Computed values

| crystal | system | method | remark | result |
|---|---|---|---|---|
| a-Si₃N₄ with 4.3 NH₂/nm² and 4.3 NH/nm² | reaction N-H* + hexyne → N-(hexyne·H)* (hexyne = 3-hexyne), 1.16 nm² cell | r²SCAN+rVV10 | not checked against measurements; its edge-sharing tetrahedra may be unusually reactive; one patch of a glass that a learned potential made; the slab has a lower form | E(adsorbed products) − E(separated reactants) -1.55 eV |
| reaction Ru(chd)* → Ru(cyclo[CH2CHCHCHCHCH])* + H* on Ru(0001) | chd: 1,3-cyclohexadiene | RPBE//rev-vdW-DF2 | this method puts whole depositions too far uphill | ΔE of reaction with adsorbates at infinite separation 0.26 eV |
| reaction cyclo[C(CF3)CHC(CF3)OSiO]* → SiOC(CF3)(CHC(CF3)(O))* on Ir(211) | - | RPBE//rev-vdW-DF2 | not checked against measurements | ΔE of reaction with adsorbates at infinite separation 0.08 eV |
| hydroxylated monoclinic ZrO2(-111), with 4.5 bridging OH per nm² | reaction O-H* + MoCl5 → O-MoCl4* + HCl at a full inhibitor layer of aniline (bound by aniline + OH* → C6H6N* + H2O; 2.3 per nm²), less one molecule per cell,, 1.33 nm² cell | r²SCAN+rVV10 | not checked against measurements | E(adsorbed products) − E(separated reactants) -2.87 eV; reaction energy including product desorption, relative to the separated reactants -2.27 eV |